Simulation summary

formula  case  method  remark  result
clean amorphous Al₂O₃  inhibitor layer of aniline (bound by aniline → C6H6N* + H*), 1.11 nm² cell  ωB97M-V//r²SCAN+rVV10  r2SCAN+rVV10 missed its lab check on layers' densities and losses; one patch of a glass that a learned potential made  saturation packing density, limited by available sites or by a loss of over 0.7 eV in energy gain relative to the first molecule 1.8 molecules per nm²
amorphous InGaZnO_x (In/Ga/Zn molar ratio 4/2/3)  O atom (bonded to 2 In and 2 Zn; 2.97 Å from the defect) at interstitial H (charge +1; as a hydroxyl; nearest metals Zn at 2.4 Å, Zn at 2.5 Å, Zn at 2.6 Å, In at 2.8 Å and In at 3.6 Å)  DFT-r2SCAN  not checked against measurements; a learned potential made the glass; includes a lasting rearrangement of the glass; without the cell's charged background, about 0.2 eV higher per unit of positive charge; with the core hole its sign may differ  O 1s binding energy shift without final-state effects, relative to the O average in the defect-free film 0.28 eV; change in the atom's initial-state O 1s binding energy on introducing the defect -0.08 eV